DFT results

When a free-standing (101) slab of tetragonal (P42/nmc) HfO2 with 6 cation layers (indexed on a 3.6 × 3.6 × 5.2 Å cell, bare, doped with 1 Zr for Hf per 45 Å² cell, dopants in the second cation layer) is calculated with r²SCAN+rVV10 (remark: this method missed its lab check; the doped film is only metastable; the doped film is only metastable with the dopants in the middle), the segregation energy from the film's middle (negative if favorable) is 0.008 eV per Zr.